formula	functional	average volume per atom [Å³/atom]
1T-SiTe2	r2SCAN+rVV10	27.9